trigonal Al$_2$Ga$_3$In$_3$As$_8$ (P3m1, no. 156), substitutional silicon impurity at the gallium site (site 2 of 3), 1-in-9 replacement / PBE / calculated gap between filled and empty levels: 0.000 eV
tetragonal BiZnK (P4/nmm, no. 129), neutral zinc-on-bismuth antisite, cell size N$_{atoms}$ = 24 / LDA / calculated gap between filled and empty levels: 0.000 eV
Al8P3As2Sb3 (P3m1), neutral As-on-Sb antisite (site 1 of 3), 48-atom cell / LDA / calculated gap between filled and empty levels: 0.199 eV
monoclinic Al$_2$Ga$_2$NP$_3$ (Pm, no. 6), substitutional sulfur impurity at the phosphorus site (site 1 of 3), 16.7% S doping / PBE / calculated gap between filled and empty levels: 0.000 eV